Computed values

r²SCAN+rVV10 gives monoclinic Ba3As2S7 [C2/c] a distance between nearest sulfur atoms of 2.07 angstrom, a distance between the nearest arsenic and sulfur atoms of 2.21 angstrom and a distance between the nearest barium and sulfur atoms of 3.14 angstrom.

r2SCAN meta-GGA predicts that Y2Rh3Si [R-3m] has a distance between the nearest rhodium and silicon atoms of 2.51 angstrom and a distance between the nearest yttrium and rhodium atoms of 2.85 angstrom.

r²SCAN+rVV10 predicts that tetragonal Ba2AtBrF2 [P4mm] has a distance between the nearest barium and fluorine atoms of 2.63 angstrom, a distance between the nearest barium and bromine atoms of 3.40 angstrom and a distance between the nearest barium and astatine atoms of 3.64 angstrom.

r²SCAN+U predicts that Sr2LaNpO6 [P21/c] has a distance between the nearest neptunium and oxygen atoms of 2.12 angstrom, a distance between the nearest lanthanum and oxygen atoms of 2.40 angstrom and a distance between the nearest strontium and oxygen atoms of 2.48 angstrom.